Calculated properties

crystal; symmetry; case; functional; remark; result; experimental value
Rb2BeO2; I4/mmm; -; PBEsol; -; static k value 7.3; -
BaSr2CaO4; Cmmm; (001) biaxial strain, ε = -2.4%; rigid-ion Morse (force field); -; "elastic strain energy 9.261 meV/atom; average in-plane stress (tensile positive) -3.776 GPa"; -
ZrTaPt; P4/nmm; -; PBEsol; -; formation energy from the elements -0.47 eV per atom; -
Ga3AlN3Sb; Cm; (001) biaxial strain, ε = +2.4%; PBEsol; -; lowest optical phonon frequency at Γ (imaginary shown as negative) 105.8 cm⁻¹; -
NbAuIn2; P4/mmm; -; LDA; -; formation energy from the elements -0.14 eV per atom; -
Mg2SnGeO6; C2/m; -; WC; doubtful: it includes the strain energy of another functional's geometry; energy of mixing ΔE_mix (reference states: MgGeO3 and MgSnO3, both in space group Cmcm) 11.84 meV/atom; -
NaLiTeO4; I-4; ε_[110] = +0.8%, uniaxial; HSE06; -; "c 8.054 Å; crystallographic density Dx 3.173 g/cm3; average nearest-neighbor distance 1.915 Å; d_min(Te–first shell) 1.811 Å; distance from tellurium to the furthest atom in its first coordination sphere 1.811 Å; strain averaged over the two transverse directions -0.334 %"; -
ZnSnP2; P-4m2; (001) biaxial strain, ε = +1.6%; r²SCAN; -; "a-axis length 4.066 Å; c 5.542 Å; crystallographic density Dx 4.459 g/cm3; average nearest-neighbor distance 2.425 Å; d_min(Sn–first shell) 2.537 Å; distance from tin to the furthest atom in its first coordination sphere 2.537 Å"; unstrained ZnSnP2 (chalcopyrite, I-42d): density = 4.527 g/cm³ (X-ray)